compound	case	method	remark	C_Q(¹⁷O) [MHz]
InGaZnO4 (amorphous)	O atom (bonded to 1 In, 1 Ga and 1 Zn; 2.69 Å from the defect) at interstitial H (charge +1; as a hydroxyl; nearest metals Ga at 2.5 Å, Zn at 2.6 Å, Zn at 2.7 Å, In at 2.7 Å and Zn at 3.1 Å)	HSE06 on r2SCAN geometries	such values missed their lab check; a learned potential made the glass	5.37